DFT results

Experimentally, undoped SiC (2H, P63mc) has a band gap of 3.3 eV (298 K, indirect, approximate). Calculations on a V_C⁰ center in wurtzite silicon carbide (48-atom simulation cell, -0.75% equibiaxial strain parallel to (0001)) with DFT-LDA yield a calculated largest energy gap near the Fermi level of 1.729 eV and a calculated HOMO-LUMO energy gap ΔEHL of 0.000 eV.

With GGA-PBE, we obtain for O substituting for N in Zr2CN (space group Pmmm) (under +3% of biaxial strain in the (100) plane ({110} on the underlying cubic axes), 1 in 8) (remark: doubtful: it includes the strain energy of another functional's geometry) a ΔE_sub of -1.45 eV.